Calculated properties

When a film of Nb3B2(100) on Nb2Se3(10-1) is calculated with r2SCAN+rVV10, the work of separation W_sep is 1.86 J m⁻², the shortest film–substrate distance is 2.57 Å and the contact potential difference Φ(Nb3B2) − Φ(Nb2Se3) is -0.888 eV.